Calculated properties

PBE0-D3(BJ)//ωB97X-D3(BJ) run on gas-phase protolysis TaH3Cp2 + HI → TaH3CpI + CpH (remark: the same calculation in ωB97M-V missed its lab check on transition metals' reaction enthalpies) finished: ΔrH(298 K) = 80.1 kJ/mol
PBEsol ΔSCF on r2SCAN+rVV10 geometries run on pristine aluminum (111) substrate, surface Al atom (bonded to 9 Al, and to W of the adsorbate; 0.1 Å below the adsorbate-free surface's top heavy atom) beside the adsorbed product of the step WF5* → WF4* + F* (earlier: WF6 dissociates at its bond to F), adsorption density 0.91 nm⁻² (remark: its lab check passed, but had no case like this; not fully relaxed in its magnetic state; may be in another magnetic state; the product may have lower forms) finished: Al 2p3/2 binding energy (referenced to the Fermi level, calibrated to one measured line) = 72.46 eV, aluminum 2p3/2 core-electron binding energy shift (ΔCEBE) from the same level in the substrate = -0.18 eV
binary-encounter-Bethe (BEB) theory on G0W0 levels//ωB97X-D3(BJ) run on gaseous GaHCl, name: chlorohydridogallium (remark: not checked against measurements) finished: peak position of the electron-impact ionization cross section = 66 eV
BEEF-vdW on rev-vdW-DF2 geometries run on pristine RuO2(110), ordered monolayer of the carboxylic acid C7H6O2 (R-COOH → RCOO* + H*, R = phenyl, H* on a surface anion), Γ = 2.55 molecules nm⁻², 1/cell (remark: not checked against measurements; r2SCAN+rVV10's magnetism here may be an artefact) finished: work function Φ of the uncoated substrate = 5.78 eV